Calculations on NiCo4Ge2 (R-3m) (+0.75% biaxial strain in the (0001) plane) with HISS yield a density of states within about 0.2 eV of the Fermi level of 0.290 states/eV per atom, a spin polarisation near the Fermi level of -19.79 % and a largest spin moment on one atom of 1.856 μB.